First-principles data

At the rev-vdW-DF2 level, the band of the Si-O stretch of O bonded to Hf and Si (mixed with the Hf-O stretch of O bonded to Hf and Si; one mode per cell) at the reacting site after the step O-Hf(C5H5)(NMe2)(OH)* + H2O → O-Hf(C5H5)(OH)2* + HNMe2 (earlier: HfCp(NMe2)3 binds at O-H and loses NMe2 as HNMe2, then H2O replaces the grafted group's NMe2 with OH, releasing HNMe2) on α-cristobalite SiO2(101) with 4.9 single silanols per nm² (1.6 nm² cell) (remark: the product may have lower forms) shows a bond length averaged over the stretching bonds of 1.611 Å.